DFT results

Calculations on a neutral S interstitial in WMo3S8 (space group Pmm2) (24-atom cell) with GGA-PBE (remark: doubtful: the cells may differ in a second way, such as a distortion that only some of them made, so their differences needn't come from the stated change) yield a theoretical max. energy gap near EF of 0.442 eV and a theoretical E_LUMO − E_HOMO of 0.442 eV.